Computed values

compound & functional & result \\
\hline
O* on Cr_ML/Zn/Cr(110) & PET-MAD (a learned potential) & adsorption energy of atomic oxygen at 1/4 monolayer coverage -6.08 eV; E$_{ads}$(O) from 1/4 to 1/2 ML -4.89 eV; differential O chemisorption energy (1/2 → 1 ML) -3.98 eV; perpendicular O–substrate stretch at θ = 1/4 ML 483 1/cm \\
oxygen chemisorbed on a one-atom-thick rhodium overlayer on the (110) face of tungsten & PET-MAD (a learned potential) & adsorption energy of atomic oxygen at 1/4 monolayer coverage -2.64 eV; E$_{ads}$(O) from 1/4 to 1/2 ML -2.07 eV; differential O chemisorption energy (1/2 → 1 ML) -1.41 eV; perpendicular O–substrate stretch at θ = 1/4 ML 404 1/cm \\
atomic oxygen on a -1% strained V(110) surface & r2SCAN (our DFT code) & adsorption energy of atomic oxygen at 1/4 monolayer coverage -5.51 eV; E$_{ads}$(O) from 1/4 to 1/2 ML -4.79 eV; differential O chemisorption energy (1/2 → 1 ML) -3.70 eV; adsorption-induced work-function shift ΔΦ at θ = 1/4 ML -0.26 eV; perpendicular O–substrate stretch at θ = 1/4 ML 525 1/cm \\
chemisorbed O on 1 ML Re/Pt(111) strained by +2% & r2SCAN (VASP) & adsorption energy of atomic oxygen at 1/4 monolayer coverage -3.87 eV; E$_{ads}$(O) from 1/4 to 1/2 ML -3.56 eV \\
atomic oxygen on a +2% strained Hf(0001) surface & the mean of r2SCAN and BEEF-vdW & adsorption energy of atomic oxygen at 1/4 monolayer coverage -6.29 eV; E$_{ads}$(O) from 1/4 to 1/2 ML -6.12 eV; differential O chemisorption energy (1/2 → 1 ML) -5.40 eV; adsorption-induced work-function shift ΔΦ at θ = 1/4 ML -0.30 eV; perpendicular O–substrate stretch at θ = 1/4 ML 424 1/cm; ΔE for exchanging the top two layers in the presence of oxygen 0.00 eV atom⁻¹ \\
atomic oxygen on a +6% strained Ni(111) surface & PET-MAD (a learned potential) & adsorption energy of atomic oxygen at 1/4 monolayer coverage -3.83 eV; E$_{ads}$(O) from 1/4 to 1/2 ML -3.16 eV; differential O chemisorption energy (1/2 → 1 ML) -1.71 eV; perpendicular O–substrate stretch at θ = 1/4 ML 470 1/cm \\
O* on the V(110)-supported Al monolayer with +2% applied strain & PET-MAD (a learned potential) & adsorption energy of atomic oxygen at 1/4 monolayer coverage -4.99 eV; E$_{ads}$(O) from 1/4 to 1/2 ML -5.13 eV; differential O chemisorption energy (1/2 → 1 ML) -5.85 eV; perpendicular O–substrate stretch at θ = 1/4 ML 392 1/cm \\
atomic oxygen on an Ir monolayer on Ru/Ir(111) at a strain of -3.8% & r2SCAN (VASP, free layers: 2, k points: 12, layers: 4, spin orbit: False) & adsorption energy of atomic oxygen at 1/4 monolayer coverage -1.35 eV; E$_{ads}$(O) from 1/4 to 1/2 ML -0.945 eV; adsorption-induced work-function shift ΔΦ at θ = 1/4 ML 0.34 eV; perpendicular O–substrate stretch at θ = 1/4 ML 534 1/cm \\
atomic oxygen on a Pt monolayer on Ir/Pt(111) at a strain of +0.6% & PET-MAD (a learned potential) & adsorption energy of atomic oxygen at 1/4 monolayer coverage -2.14 eV; E$_{ads}$(O) from 1/4 to 1/2 ML -1.53 eV; differential O chemisorption energy (1/2 → 1 ML) -0.492 eV; perpendicular O–substrate stretch at θ = 1/4 ML 451 1/cm \\
chemisorbed O on 1 ML Al/Ir(111) strained by +0.8% & PET-MAD (a learned potential) & adsorption energy of atomic oxygen at 1/4 monolayer coverage -5.16 eV; E$_{ads}$(O) from 1/4 to 1/2 ML -5.72 eV; differential O chemisorption energy (1/2 → 1 ML) -6.35 eV; perpendicular O–substrate stretch at θ = 1/4 ML 482 1/cm \\
oxygen adlayer on Ti(0001) & r2SCAN (VASP) & adsorption energy of atomic oxygen at 1/4 monolayer coverage -6.36 eV; E$_{ads}$(O) from 1/4 to 1/2 ML -6.08 eV; differential O chemisorption energy (1/2 → 1 ML) -5.42 eV; adsorption-induced work-function shift ΔΦ at θ = 1/4 ML -0.18 eV; perpendicular O–substrate stretch at θ = 1/4 ML 463 1/cm \\
oxygen adlayer on Sc(0001) & r2SCAN (VASP, free layers: 2, k points: 12, layers: 4) & adsorption energy of atomic oxygen at 1/4 monolayer coverage -6.77 eV; E$_{ads}$(O) from 1/4 to 1/2 ML -6.71 eV; differential O chemisorption energy (1/2 → 1 ML) -6.64 eV; adsorption-induced work-function shift ΔΦ at θ = 1/4 ML -0.03 eV; perpendicular O–substrate stretch at θ = 1/4 ML 277 1/cm \\
O* on the Os monolayer of Os/Pt/Ag(111) & BEEF-vdW (Quantum ESPRESSO) & adsorption energy of atomic oxygen at 1/4 monolayer coverage -3.92 eV; E$_{ads}$(O) from 1/4 to 1/2 ML -2.82 eV; differential O chemisorption energy (1/2 → 1 ML) -1.82 eV; adsorption-induced work-function shift ΔΦ at θ = 1/4 ML -0.17 eV; perpendicular O–substrate stretch at θ = 1/4 ML 367 1/cm \\
atomic oxygen on a -1.3% strained Rh(111) surface & PET-MAD (a learned potential) & adsorption energy of atomic oxygen at 1/4 monolayer coverage -2.84 eV; E$_{ads}$(O) from 1/4 to 1/2 ML -2.33 eV; differential O chemisorption energy (1/2 → 1 ML) -1.09 eV; perpendicular O–substrate stretch at θ = 1/4 ML 526 1/cm \\
atomic oxygen on an Al monolayer on W/Al(111) at a strain of +10.5% & PET-MAD (a learned potential) & adsorption energy of atomic oxygen at 1/4 monolayer coverage -5.22 eV; E$_{ads}$(O) from 1/4 to 1/2 ML -5.47 eV; differential O chemisorption energy (1/2 → 1 ML) -5.89 eV; perpendicular O–substrate stretch at θ = 1/4 ML 277 1/cm \\
oxygen on a monolayer of Ni on Cu(111) & the mean of r2SCAN and BEEF-vdW & adsorption energy of atomic oxygen at 1/4 monolayer coverage -2.63 eV; E$_{ads}$(O) from 1/4 to 1/2 ML -1.73 eV; differential O chemisorption energy (1/2 → 1 ML) -0.225 eV; adsorption-induced work-function shift ΔΦ at θ = 1/4 ML 0.75 eV; perpendicular O–substrate stretch at θ = 1/4 ML 473 1/cm; ΔE for exchanging the top two layers in the presence of oxygen 0.34 eV atom⁻¹ \\
oxygen on a monolayer of Ir on Ir on Os(0001) at -4.2% strain & PET-MAD (a learned potential) & adsorption energy of atomic oxygen at 1/4 monolayer coverage -2.76 eV; E$_{ads}$(O) from 1/4 to 1/2 ML -2.23 eV; differential O chemisorption energy (1/2 → 1 ML) -0.562 eV; perpendicular O–substrate stretch at θ = 1/4 ML 556 1/cm \\
chemisorbed O on 1 ML Ni/Co(0001) strained by +5% & PET-MAD (a learned potential) & adsorption energy of atomic oxygen at 1/4 monolayer coverage -3.69 eV; E$_{ads}$(O) from 1/4 to 1/2 ML -2.91 eV; differential O chemisorption energy (1/2 → 1 ML) -1.34 eV; perpendicular O–substrate stretch at θ = 1/4 ML 499 1/cm \\
oxygen on a monolayer of Li on Pt(111) at +8% strain & BEEF-vdW (Quantum ESPRESSO) & adsorption energy of atomic oxygen at 1/4 monolayer coverage -3.08 eV; E$_{ads}$(O) from 1/4 to 1/2 ML -2.57 eV; differential O chemisorption energy (1/2 → 1 ML) -2.32 eV; adsorption-induced work-function shift ΔΦ at θ = 1/4 ML 0.37 eV; perpendicular O–substrate stretch at θ = 1/4 ML 292 1/cm \\
O* on the Cu monolayer of Cu/Rh/Ru(0001) & PET-MAD (a learned potential) & adsorption energy of atomic oxygen at 1/4 monolayer coverage -2.95 eV; E$_{ads}$(O) from 1/4 to 1/2 ML -1.97 eV; differential O chemisorption energy (1/2 → 1 ML) -0.406 eV; perpendicular O–substrate stretch at θ = 1/4 ML 384 1/cm \\
atomic oxygen on a -4.9% strained Be(0001) surface & BEEF-vdW (Quantum ESPRESSO, free layers: 2, k points: 12, layers: 4) & adsorption energy of atomic oxygen at 1/4 monolayer coverage -3.53 eV; E$_{ads}$(O) from 1/4 to 1/2 ML -2.61 eV; differential O chemisorption energy (1/2 → 1 ML) 0.546 eV; adsorption-induced work-function shift ΔΦ at θ = 1/4 ML 0.51 eV; perpendicular O–substrate stretch at θ = 1/4 ML 548 1/cm \\
chemisorbed O on 1 ML Rh/Cu(111) strained by -3% & PET-MAD (a learned potential) & adsorption energy of atomic oxygen at 1/4 monolayer coverage -2.72 eV; E$_{ads}$(O) from 1/4 to 1/2 ML -1.88 eV; differential O chemisorption energy (1/2 → 1 ML) 0.742 eV; perpendicular O–substrate stretch at θ = 1/4 ML 525 1/cm \\
atomic oxygen on a +3% strained Ag(111) surface & r2SCAN (our DFT code) & adsorption energy of atomic oxygen at 1/4 monolayer coverage -0.511 eV; E$_{ads}$(O) from 1/4 to 1/2 ML 0.475 eV; adsorption-induced work-function shift ΔΦ at θ = 1/4 ML 1.1 eV; perpendicular O–substrate stretch at θ = 1/4 ML 350 1/cm \\
oxygen adlayer on Co(0001) & BEEF-vdW (VASP) & adsorption energy of atomic oxygen at 1/4 monolayer coverage -2.58 eV; E$_{ads}$(O) from 1/4 to 1/2 ML -1.56 eV; differential O chemisorption energy (1/2 → 1 ML) -0.812 eV; adsorption-induced work-function shift ΔΦ at θ = 1/4 ML 0.70 eV \\
oxygen on a monolayer of Ru on Re(0001) & HSE06 (our DFT code) & adsorption energy of atomic oxygen at 1/4 monolayer coverage -2.97 eV; E$_{ads}$(O) from 1/4 to 1/2 ML -2.12 eV; differential O chemisorption energy (1/2 → 1 ML) -1.64 eV; adsorption-induced work-function shift ΔΦ at θ = 1/4 ML 0.56 eV \\
chemisorbed O on 1 ML of Ru on Ag-covered Pt(111) strained by +5% & PET-MAD (a learned potential) & adsorption energy of atomic oxygen at 1/4 monolayer coverage -5.08 eV; E$_{ads}$(O) from 1/4 to 1/2 ML -4.03 eV; differential O chemisorption energy (1/2 → 1 ML) -3.35 eV; perpendicular O–substrate stretch at θ = 1/4 ML 334 1/cm \\
oxygen on a monolayer of Mo on Ru on W(110) at -4.5% strain & BEEF-vdW (Quantum ESPRESSO) & adsorption energy of atomic oxygen at 1/4 monolayer coverage -3.98 eV; E$_{ads}$(O) from 1/4 to 1/2 ML -3.96 eV; differential O chemisorption energy (1/2 → 1 ML) -2.59 eV \\
oxygen on a monolayer of W on W on Pt(111) at +0.6% strain & PET-MAD (a learned potential) & adsorption energy of atomic oxygen at 1/4 monolayer coverage -5.19 eV; E$_{ads}$(O) from 1/4 to 1/2 ML -5.38 eV; differential O chemisorption energy (1/2 → 1 ML) -4.95 eV; perpendicular O–substrate stretch at θ = 1/4 ML 523 1/cm \\
oxygen on a monolayer of Re on Pt on Au(111) at +2% strain & r2SCAN (VASP, free layers: 2, k points: 12, layers: 4) & adsorption energy of atomic oxygen at 1/4 monolayer coverage -4.34 eV; E$_{ads}$(O) from 1/4 to 1/2 ML -4.45 eV; differential O chemisorption energy (1/2 → 1 ML) -2.19 eV; perpendicular O–substrate stretch at θ = 1/4 ML 387 1/cm \\
oxygen on a monolayer of Ir on Pt on Pd(111) at +4% strain & r2SCAN (our DFT code, four layers) & adsorption energy of atomic oxygen at 1/4 monolayer coverage -2.80 eV; E$_{ads}$(O) from 1/4 to 1/2 ML -1.89 eV; differential O chemisorption energy (1/2 → 1 ML) -1.49 eV; adsorption-induced work-function shift ΔΦ at θ = 1/4 ML -0.08 eV \\
oxygen on Fe(110) at +0.5% strain & the mean of r2SCAN and BEEF-vdW & adsorption energy of atomic oxygen at 1/4 monolayer coverage -3.43 eV; E$_{ads}$(O) from 1/4 to 1/2 ML -2.28 eV; differential O chemisorption energy (1/2 → 1 ML) -1.36 eV; adsorption-induced work-function shift ΔΦ at θ = 1/4 ML 0.51 eV; perpendicular O–substrate stretch at θ = 1/4 ML 479 1/cm; ΔE for exchanging the top two layers in the presence of oxygen 0.00 eV atom⁻¹ \\
oxygen on Ru(0001) at +1% strain & HSE06 (our DFT code) & adsorption energy of atomic oxygen at 1/4 monolayer coverage -2.86 eV; adsorption-induced work-function shift ΔΦ at θ = 1/4 ML 0.40 eV \\